DFT results

CaPd<sub>2</sub>PAs(100) surface [I4mm], thickness t = 4.2 Å by WC → electron work function 3.7 eV
RuTlOCl<sub>4</sub>, 2D form by DFT-PBEsol → electron work function 6.5 eV
CrPO<sub>5</sub>, Si<sub>P</sub> in a sheet, 1 of 4 replaced by DFT-PBEsol → electron work function 6.8 eV
Mo<sub>4</sub>AlS<sub>8</sub>(001) surface [I-4m2], thickness t = 9.7 Å by DFT-PBEsol → electron work function 5.0 eV
zirconium monochloride (ZrCl) [P-3m1], 2D form, layer count 2 by HSE03 → electron work function 4.5 eV
MoZn<sub>3</sub>(0001) surface [P6<sub>3</sub>/mmc], thickness t = 6.6 Å by r2SCAN+D3(BJ)-ATM → electron work function 4.4 eV
Ir<sub>4</sub>Ni(10-11) surface [R-3m], thickness t = 7.0 Å by DFT-PBEsol → electron work function 5.3 eV
ScAlGe [Cmcm], (010) surface, 19.6 Å film by DFT (LDA) → electron work function 3.2 eV
BaRhPt<sub>2</sub>Ga<sub>4</sub>(10-10) surface [R-3m], thickness t = 3.7 Å by DFT-HSE06 → electron work function 3.7 eV
CaCu<sub>2</sub>Al<sub>2</sub>(100) surface [P4/nmm], thickness t = 6.2 Å by AM05 → electron work function 3.3 eV
YSn<sub>3</sub>, slab cut parallel to the (111) plane, ~11 Å thick by AM05 → electron work function 3.6 eV
Hf2VS4Te2, N substituting for S (next to 1 Hf and 2 V) in a sheet, 1 in 12 by DFT-HSE06 (remark: doubtful: this k-mesh is coarse for a metal) → electron work function 5.7 eV
Mg<sub>4</sub>Pd<sub>2</sub>Ag<sub>3</sub>(10-10) surface [P-3m1], thickness t = 15.6 Å by DFT-HSE06 → electron work function 4.0 eV
SrNiGa<sub>3</sub>(100) surface [I4mm], thickness t = 4.3 Å by DFT-HSE06 → electron work function 3.4 eV
AuAg5Zn6 [Cmmm], (010) surface, 6.6 Å film by vdW-DF2 → electron work function 4.8 eV
Y3Zn2Ga [P-3m1], (10-10) surface, 8.6 Å film by DFT-PBEsol → electron work function 3.4 eV
Sc<sub>2</sub>NiAs(010) surface [Amm2], thickness t = 7.3 Å by DFT-r2SCAN → electron work function 3.6 eV
Mo2N3 [Cm], (010) surface, 12.8 Å film by vdW-DF2 (remark: doubtful) → electron work function 4.7 eV
TaRh<sub>2</sub>Al(110) surface [P4/mmm], thickness t = 10.2 Å by BEEF-vdW → electron work function 4.8 eV
HfNb<sub>11</sub>(010) surface [Cmmm], thickness t = 7.0 Å by DFT-HSE06 → electron work function 4.8 eV
ZrVTe<sub>4</sub>, Br<sub>Te</sub> (next to 1 V and 2 Zr) in a sheet, 1 of 24 replaced by DFT-HSE06 (remark: doubtful: this k-mesh is coarse for a metal) → electron work function 5.2 eV
discandium carbide (Sc<sub>2</sub>C) [P-3m1], (11-20) slab, thickness t = 8.2 Å by DFT-HSE06 → electron work function 3.0 eV
Cr<sub>3</sub>Mn<sub>4</sub>(001) surface [I4/mmm], thickness t = 9.7 Å by r2SCAN+rVV10 → electron work function 4.3 eV
Ti<sub>3</sub>PN(110) surface [Cmcm], thickness t = 12.1 Å by DFT-r2SCAN → electron work function 3.8 eV